Computed values

$\mathrm{Pt_{i}}$ in β-trisilicon tetranitride (charge -1, spin 1/2, about C3h symmetry, nucleus: N with 3 Si at 1.73 to 1.74 Å, 5.42 Å from the atom with the most spin, mean of 6 alike) was studied in r2SCAN on HSE06 geometries (remark: this charge is never the stable one), where its ¹⁴N NQCC equals -2.35 MHz and its Voronoi spin population of the atom equals 0.003 electrons.